First-principles data

According to PBEsol, Ti2NP in R3m, #160 (same cell size and shape as Ti2NAs) has a density of states within about 0.2 eV of the Fermi level of 0.158 states/eV per atom, a mean Fermi velocity of 3.664 10⁵ m/s, a Drude plasma energy (mean over directions) of 2.012 eV, a Drude plasma energy (in the basal plane) of 2.017 eV, a Drude plasma energy (along c) of 2.001 eV and a resistivity times mean free path, ρλ (mean over directions) of 48.62 10⁻¹⁶ Ω m².
At the r2SCAN-L level, Ag3O in P-31m, #162 shows a density of states within about 0.2 eV of the Fermi level of 0.158 states/eV per atom.
According to r2SCAN+rVV10, Co2AlSi2 in P-3m1, #164 ((0001) plane strained biaxially by +3%, remaining dimensions unchanged) has a density of states within about 0.2 eV of the Fermi level of 0.327 states/eV per atom.
According to r2SCAN+SOC, RuAl5 in P-3m1, #164 has a density of states within about 0.2 eV of the Fermi level of 0.425 states/eV per atom.